First-principles data

Compound	Symmetry	System	Theory	Remark	Initial-state Hf 4f core-level binding energy shift relative to the pristine crystal for an atom 2.6 Å from the defect center [eV]	Initial-state Hf 4f core-level binding energy shift relative to the pristine crystal for an atom 2.8 Å from the defect center [eV]
HfZrO4	Pc	F on O's site next to a vacancy of Zr, polar orthorhombic phase, Hf and Zr in alternate (001) planes, charge -1, on the O site with 2 Hf at 2.04 to 2.13 Å and 1 Zr at 2.17 Å	r²SCAN	such values missed their lab check, which had only other elements; the frozen core may make Hf's shifts 10 to 20% too large	-0.14	0.11